Computed values

| formula | space group | functional | result |
|---|---|---|---|
| Li2CoTiO4 | C2 | r2SCAN+U | volume 9 Å³/atom |
| FeO(OH)2 | P1 | r2SCAN+U | D_calc 3.70 g/cm3; formation energy ΔE_cp relative to the most competing phases 169 meV/atom |